First-principles data

| formula | space group | theory | shear modulus (VRH average) [GPa] | VRH-averaged elastic modulus E [GPa] | elastic stiffness c11 [GPa] | elastic stiffness c12 [GPa] | elastic stiffness c13 [GPa] | elastic stiffness c33 [GPa] |
|---|---|---|---|---|---|---|---|---|
| BiSbSe3 | R3m | PET-OMAD-S+D3(BJ) (machine-learned potential) | 24.65 | 63.40 | 81.52 | 27.41 | 39.28 | 69.58 |
| Sn4HfGe3 | P3m1 | SevenNet-l3i5 (machine-learned potential) | 8.88 | 25.28 | 64.17 | 41.38 | 52.32 | 101.2 |
| ordered CuIn0.5Ga0.5O2 | P-3m1 | MACE-MPA-0 (machine-learned potential) | 43.81 | 118.1 | 176.9 | 83.62 | 87.24 | 336.9 |
| VW2MoSi8 | P4/mmm | PET-OMat-S (machine-learned potential) | 153.8 | 366.9 | 338.1 | 142.7 | 100.5 | 433.4 |